Computed values

[PBEsol ΔSCF on r2SCAN+rVV10 geometries] bare RuAl (110) substrate, Cl atom (in Cl2Si; bonded to Si) of reacted SiCl4 (split into Cl2Si (on Ru) and 2 × Cl (on Al and Ru)), coverage 1.00 per nm² (remark: not checked against measurements; other products may be lower): core-level Cl 2p3/2 binding-energy shift (relative to Cl bonded to Si in gaseous SiCl4, after adding the adsorbate-free surface's work function) = -2.65 eV